Calculated properties

SrFeO2Cl(110) surface (C2/m), 10.8 Å thick film by HSE12s (remark: not the ground state; doubtful: it includes the strain energy of another functional's geometry) => γ_surf 0.7 J m-2
FeCo4(101) surface (I4/m), 7.6 Å thick film by LDA (remark: doubtful: it includes the strain energy of another functional's geometry) => γ_surf 3.2 J m-2